Simulation summary

crystal; space group; system; method; remark; result
CsCl-type RhAl(110) / Ti-terminated rock-salt TiN(111) (7 atomic planes) / CsCl-type RhAl(110) junction; -; bottom/middle/top, surface cell ratio 6:10:6, ε_max = 1.7%, in-plane rotation of close-packed rows between adjacent crystals 19° (lower interface), 19° (upper interface); r²SCAN + Landauer transport; "this method missed its lab check on sharp joins of pure metals; an idealized interface"; "area-specific resistance 7.85 fΩ m²; average probability of electron reflection 76.1 %; area-normalized Landauer conductance 0.09695 ×10¹⁵ S/m²"
diamond cubic Si; Fd-3m; Ag on a lattice site (AgSi), charge -1, spin 1, about C3v symmetry, nucleus: Si with 3 Si at 2.32 Å and 1 Ag at 2.41 Å, 2.41 Å from the atom with the most spin; PBEsol on HSE06 geometries; "the ground state is unsure; rough, as it's sensitive to the k-mesh; the isotropic part lacks core polarization"; "²⁹Si a_iso 8.28 MHz; b(²⁹Si) (A∥ = a + 2b) 0.27 MHz"
[Cu(C4H2O4)(H2O)3](aq); -; "square pyramidal, doublet, ligand bound by 2 carboxyl O; ligand, in any protonation state: maleate"; ωB97M-V/SMD//B3LYP-D4 with no outer waters; -; "highest occupied orbital eigenvalue ε_H -9.866 eV; LUMO level (possibly a diffuse orbital) -0.609 eV; continuum solvation free energy ΔG_solv -242.0 kJ/mol; net dipole moment 21.29 D"
a-InGaZnO4 (cooling rate 3 K/ps); -; "Ga atom (with a share of the trapped electrons; neighbours O at 1.93, 2.02, 2.04 and 2.09 Å; nearest metal In at 2.76 Å; 3.01 Å from the defect) at interstitial H (charge -1; as a hydroxyl; nearest metals Zn at 2.3 Å, Zn at 2.5 Å, In at 2.6 Å, In at 2.6 Å and Ga at 3.0 Å)"; LAK on r²SCAN geometries; "such values missed their lab check; a learned potential made the glass; it may ionize in a larger cell; metals trap two of the electrons, and in HSE06 such forms are almost never as stable as charge +1"; "C_Q(⁷¹Ga) -15.9 MHz; EFG asymmetry parameter η 0.64"